HSE06 gives the point defect Pb_Mg in Rh2Mg [Fd-3m] (with 12.5% lead) a density of states within about 0.4 eV of the Fermi level of 0.622 states/eV per atom. HSE06 gives the point defect Si_Ga in Ga2ZnSc3 [P4/mmm] (on 1 of 8 sublattice sites) a density of states within about 0.4 eV of the Fermi level of 0.396 states/eV per atom. PBEsol predicts that FeNi [I41/amd] has a density of states within about 0.2 eV of the Fermi level of 1.005 states/eV per atom, a mean Fermi velocity of 2.711 10⁵ m/s, a spin polarisation near the Fermi level of -66.24 % and a largest spin moment on one atom of 2.593 μB. When Fe0.5Ni0.5 (alloy, Fm-3m) is measured, the ordered moment is 2.54 μB (single crystal, for Fe, 300 K, disordered, neutron scattering). PBEsol gives ZrIn2Te3 [C2/m] a volume of 30 Å³/atom. r²SCAN+D3(BJ) gives a 2D slab of TiGeTe6 [C2/m] (2 monolayers) an electron effective mass of 0.13 m_e. MACE-MPA-0 (machine-learned potential) gives Ga5InTeS5 [Cm] (remark: doubtful: it includes the strain energy of another functional's geometry) a formation energy of -0.6 eV/atom. RPA@r²SCAN predicts that Y2PoTe [P4/mmm] has an energy of mixing from YPo and YTe in the Fm-3m structure of 28.92 meV/atom. r²SCAN+rVV10 gives the neutral point defect V_Ni in NiPtBa2 [R3m] (supercell of 28 atoms) a density of states within about 0.4 eV of the Fermi level of 0.734 states/eV per atom, a spin polarisation near the Fermi level of 0.08 %, a net spin moment of the cell of 0.831 μB and a largest spin moment on one atom of 0.203 μB. HSE06 predicts that the (110) surface of Nb2WCrC2 [P4mm] (6.7 Å film) has a density of states within about 0.2 eV of the Fermi level of 0.266 states/eV per atom. HSE06 gives the neutral point defect V_Br in a sheet of H3OBr (supercell of 35 atoms) a height between the outermost atoms of 0.921 Å, a mean outward shift of the defect site's first shell of neighbours of -0.398 Å and a largest shift of a host atom of 0.423 Å. PET-OMat-S (machine-learned potential) predicts that V5Ru3 [Cmmm] has a shear modulus (Hill average) of 103.1 GPa, a Young's modulus (Hill average) of 268.9 GPa, a Poisson's ratio (Hill average) of 0.304, a longitudinal speed of sound in a polycrystal of 6.525 km/s, a transverse speed of sound in a polycrystal of 3.461 km/s and an elastic Debye temperature of 484.2 K. HSE06 gives the neutral point defect V_N (next to 2 In, 2 Sc and 2 Y) in In3Sc4YN8 [C2/m] (32-atom host supercell, chemical potentials taken from the elemental phases) (remark: doubtful: it includes the strain energy of another functional's geometry) a formation energy of 2.7 eV. rVV10 gives a 2D slab of Cr2Te2BrI [Pmm2] (2 monolayers) a theoretical band gap of 0.0 eV. PBEsol gives the point defect Au_Ru in NiRuHfSc [F-43m] (on 1 of 8 sublattice sites) a density of states within about 0.4 eV of the Fermi level of 0.703 states/eV per atom. r²SCAN+SOC gives the Pt2W (001) surface [Cmcm] (9.0-Å-thick slab) a theoretical band gap of 0.0 eV. r²SCAN predicts that the ZnPdLa2 (110) surface [P21/m] (10.6-Å-thick slab) has a mean distance to the nearest neighbour of 2.869 Å, a distance between the film's outermost nuclei of 10.27 Å and a shortest distance between two atoms of 2.606 Å.